Computed values

We ran r²SCAN+rVV10 on Ag2CdSiTe2Se2 (No. 42) and found that its RMS atomic displacement (Se, a axis, 298 K) is 0.125 Å, its rms displacement of Se along the b axis at 298 K is 0.162 Å and its u_rms of Se along c at 298 K is 0.138 Å.
When Na4CuAgP2 (No. 12) is calculated with r²SCAN shifted to the HSE06 gap, the calculated absorption onset relative to the band gap is 0.29 eV and the direct absorption coefficient at 589 nm is 34 per μm.
We ran r2SCAN meta-GGA on the 193Ir Mössbauer parameters of CuMg2IrO6 (No. 14) and found that its quadrupole splitting ΔEQ of Ir is 2.74 mm/s, its Vzz at the Ir nucleus is 16.4 ×10²¹ V/m² and its Ir quadrupolar asymmetry parameter ηQ is 0.74.
We ran r²SCAN+U on Eu3Al2As4 (C2/c) and found that its Weiss temperature θW is 16 K.
When n-type carriers in 14H-SiC is calculated with HSE06+SOC, the largest ratio of power factor to scattering time at 300 K is 6.7 ×10¹⁰ W/(m K² s), the largest ratio of power factor to scattering time at 600 K is 21 ×10¹⁰ W/(m K² s) and the largest ratio of power factor to scattering time at 900 K is 40 ×10¹⁰ W/(m K² s).
When a V_Ga center in Ba4Ga2O7 (No. 14) (site multiplicity 4, Wyckoff letter e, coordinates 0.07 0.07 0.2) is calculated with HSE06 hybrid DFT, the double donor level (+/2+) above Ev is 0.89 eV.
When Li6AgU2N6 (No. 163) is calculated with r2SCAN meta-GGA, the atomisation energy per atom is 4.37 eV atom⁻¹ and the crystal density is 7.03 g/cc.
When Mn(SO4)2 (No. 2) is calculated with r²SCAN+U+rVV10, the electron effective mass parallel to the layers is 3.2 m0, the DOS effective mass md* of the conduction band is 6.7 m0, the CB effective density of states at 300 K is 4.3e+20 per cm³, the energy separation to the next conduction band of the same spin is 0.21 eV, the hole effective mass is 5.6 m0 and the in-plane hole mass is 5.3 m0.
We ran r2SCAN meta-GGA on Sr2CuRhO5 (No. 36) and found that its Weiss temperature θW is -50 K.
We ran r²SCAN with HSE06 band edges on a Ti_Nb center in Ba6SnNb4O18 (No. 166) (6c site at fractional coordinates (0, 0, 0.28), growth optimized for forming this defect) and found that its defect formation energy E^f for a mid-gap Fermi level is 0.07 eV.
When WMo6Cr (No. 123) is calculated with r2SCAN meta-GGA, the Curie temp. is 376 K, the magnetic ordering temperature in the mean-field approximation is 398 K, the Weiss temperature θW is 398 K and the magnon bandwidth is 224 meV.
When Ba2LaAu (No. 99) is calculated with r2SCAN meta-GGA, the absolute value of eQV_zz/h at the gold nucleus is 101 MHz and the frequency of the uppermost Au NQR line is 50.5 MHz.
We ran r2SCAN meta-GGA on the 189Os Mössbauer parameters of Sr2CmOsO6 (No. 14) and found that its osmium nuclear quadrupole coupling e²Qq is 1.12 mm/s, its Vzz at the Os nucleus is 1.57 ×10²¹ V/m² and its Os quadrupolar asymmetry parameter ηQ is 0.48.
When In2S3 (No. 36) is calculated with r²SCAN+SOC, the intrinsic σ/τ at 900 K is 0.00023 ×10¹⁸ per Ω m s.
When Sc2Ir3Si (P63/mmc) is calculated with r2SCAN meta-GGA, the Vzz at the Ir nucleus is -26.3 ×10²¹ V/m² and the Ir quadrupolar asymmetry parameter ηQ is 0.79.
When La2Y3Ni2 (C2/m) is calculated with r2SCAN meta-GGA, the absolute value of eQV_zz/h at the nickel nucleus is 20.1 MHz and the frequency of the uppermost Ni NQR line is 11.2 MHz.